DFT results

Calculations on the etch step *TiCl2 + *O + HF(g) + H2O(g) → *TiCl2-F + *O-H + H2O(g) (HF splitting its H-F bond over TiCl2 and O, with H2O as the proton's relay) on (110)-oriented rutile TiO₂ whose chlorinated surface holds 2.6 terminal and 2.6 bridging Cl ligands per square nanometre (at a site where one Ti atom starts bonded to O at 1.83, O at 1.84, O at 1.96, O at 2.01, Cl at 2.47, Cl at 2.50 Å, 1.15 nm² cell) with ωB97M-V//r²SCAN+rVV10 (remark: not checked against measurements; a barrierless path may exist; a higher saddle may lie on the way; includes the strain of a crowded layer; other bonds change too; sensitive to the slab's thickness; the barrier may be largely the molecule's release from another site; the product isn't quite the equation's; the saddle covers only a later part of the step; the saddle covers only part of the step) yield a reverse barrier (from the adsorbed products) of 0.33 eV. Calculations on the etch step (*Ge)SiF3 + HF(g) → *GeH + SiF4(g) (HF breaking the last Si-Ge back bond; once the site has reacted with 2 F2; Ge in place of two of the site's Si neighbours) on dimer-reconstructed Si(100)-(2×1) surface with each dimer atom capped by one F (1.18 nm² cell) with RPBE//r²SCAN+rVV10 (remark: r2SCAN+rVV10 missed its lab check on barriers; a barrierless path may exist; a higher saddle may lie on the way; a lower path may exist; other bonds change too; the saddle covers only a later part of the step; the saddle covers only part of the step) yield a reverse barrier (from the adsorbed products) of 2.15 eV.